{"compound": "Ce6SiO12", "space_group": "R-3", "method": "PBEsol", "average surface energy of the equilibrium crystal shape [J/m2]": 0.61, "fraction of the Wulff shape covered by the predominant {hkl} family [%]": 71, "Wulff shape flatness": 1, "energy of formation for a particle 5 nanometres in size [eV atom⁻¹]": -3.202}